DFT results

When MoFeIr2 (P4/mmm) (+1.2% uniaxial strain along [001]) is calculated with DFT-HSE06, the density of states within about 0.2 eV of the Fermi energy is 0.412 states/eV per atom, the mean Fermi velocity ⟨v_F⟩ is 5.138 10⁵ m/s, the E(ε) − E(0) is 2.745 meV atom⁻¹ and the axial stress under uniaxial loading (tensile positive) is 5.526 GPa.
When Y₄Zn₃Ga (R3̄m) (under uniaxial strain of +2.4% in the [11̄00] direction) is calculated with DFT (LDA), the density of states within about 0.2 eV of the Fermi energy is 0.966 states/eV per atom.
When Zr2RuPt3Si4 (P-4m2) (at 5 GPa) is calculated with DFT-HSE06, the density of states within about 0.2 eV of the Fermi energy is 0.252 states/eV per atom.
When Ag₂CeN₂ (P3̄m1) (+2.4% (0001) biaxial strain, out-of-plane dimension fixed) is calculated with r2SCAN-L, the density of states within about 0.2 eV of the Fermi energy is 0.166 states/eV per atom, the E(ε) − E(0) is 14.34 meV atom⁻¹ and the average in-plane stress (tensile positive) is 6.581 GPa.
When LaCoZn3 (Pm-3m) (at 10 GPa) is calculated with WC, the density of states within about 0.2 eV of the Fermi energy is 0.757 states/eV per atom and the max. atomic spin moment m_s is 0.000 μB.
When CoPtCu₅ (Cm) (+2% biaxial strain parallel to (001)) is calculated with DFT-r2SCAN, the density of states within about 0.2 eV of the Fermi energy is 0.553 states/eV per atom, the spin polarization near the Fermi level is -47.47 % and the max. atomic spin moment m_s is 1.961 μB.
When Zn₄PbTe₅ (R3̄m) is calculated with DFT-r2SCAN, the density of states within about 0.2 eV of the Fermi energy is 0.262 states/eV per atom.
We ran HSE03 on Fe₄PtPdNi₂ (Cmmm) (at 5 GPa) and found that its density of states within about 0.2 eV of the Fermi energy is 0.454 states/eV per atom, its spin polarization near the Fermi level is -57.01 % and its max. atomic spin moment m_s is 3.276 μB.
We ran MS-B86bl on 2H-niobium diselenide (under uniaxial strain of +1.5% in the [11̄00] direction) and found that its density of states within about 0.2 eV of the Fermi energy is 0.921 states/eV per atom.
When Y2AlBN4 (P-6m2) (on the lattice of In2AlBN4) is calculated with DFT-PBEsol, the density of states within about 0.2 eV of the Fermi energy is 0.481 states/eV per atom.
We ran DFT-HSE06 on Sc₂TaMn₂ (Cmmm) (remark: doubtful: it relaxed to a cell whose proportions differ from the given one's by over 8%) and found that its density of states within about 0.2 eV of the Fermi energy is 0.614 states/eV per atom, its spin polarization near the Fermi level is -16.24 % and its max. atomic spin moment m_s is 4.095 μB.
We ran v2-sregTM on Cr3B4 (Immm) (-1.6% uniaxial strain along [001]) and found that its density of states within about 0.2 eV of the Fermi energy is 0.655 states/eV per atom.
When Ti₃IrPd₂Ge₂Si (Amm2) is calculated with WC, the density of states within about 0.2 eV of the Fermi energy is 0.756 states/eV per atom.
We ran SOGGA on SrPdAs (P6̄m2) (in the BaPdAs lattice) and found that its density of states within about 0.2 eV of the Fermi energy is 0.475 states/eV per atom and its mean Fermi velocity ⟨v_F⟩ is 6.073 10⁵ m/s.
We ran BLYP on TiZnAl (P63/mmc) (+2% uniaxial strain along [1-100], other dimensions held) (remark: doubtful) and found that its density of states within about 0.2 eV of the Fermi energy is 0.529 states/eV per atom.
When TiAl3-type Pd₃In (+3% uniaxial deformation along [100], cell otherwise fixed) is calculated with TASK, the density of states within about 0.2 eV of the Fermi energy is 0.342 states/eV per atom and the mean Fermi velocity ⟨v_F⟩ is 7.586 10⁵ m/s.